DFT results

rev-vdW-DF2//r2SCAN+rVV10 gives the reaction CoCp2 → Co(C5H5)* + C5H5* (dissociative adsorption) on bare Ru(0001) (1.01 nm² cell) (remark: not checked against measurements) an E_ads before reaction (negative = bound) of -1.66 eV and a reaction energy at the most stable site found, from separated reactants to product of -4.06 eV.